Simulation summary

G0W0 with the Wannier-Mott model (from r²SCAN) predicts that InGeSe3 (P-31m) (remark: estimated for the indirect exciton, with the direct one at 1.95 eV, and with the binding by the Wannier-Mott model) has a computed G0W0+BSE optical gap of 1.56 eV.
r2SCAN predicts that Ti3Tc2Sn (P4/mmm) has an incompressibility of 172 GPa.
r²SCAN+rVV10 gives CaAgSb (Pnma) a shear modulus G of 29.5 GPa and a tensile modulus of 76 GPa.
r²SCAN+rVV10 predicts that PbSiTe3 (P-31m) has an incompressibility of 26 GPa.
r²SCAN+rVV10 gives Hg2Cd2TeS3 (C2) a computed Eg (direct) of 0.46 eV.
r2SCAN gives the (001) facet of Ti2VO5 (C2/c) a surface energy of 1.36 J m-2.
r2SCAN gives Au2ZrAl (Pmmn) a magnetization M of 0.00 μB/atom.
r²SCAN+U predicts that Cs2VF5 (P4/mmm) has a crystal density of 3.91 g/cm3 and an energy relative to competing phases of -27 meV per atom.
r²SCAN+rVV10 gives AgCd2InS4 (Pmn2_1) an incompressibility of 62 GPa.
r2SCAN gives SrCa3Hf4O12 (Pm) an incompressibility of 169 GPa.
r2SCAN predicts that Sr2FePdO6 (R-3) has a highest magnetic moment on any atom of 3.00 μ_B, a magnetization of 0.00 T, an absolute spin polarisation at the Fermi level of 0.00 % and an energy gain of the FM state over the most stable alternative spin configuration of -18 meV per magnetic atom.
r2SCAN gives AuGa (Pm-3m) a ΔHf of 0.01 eV/atom.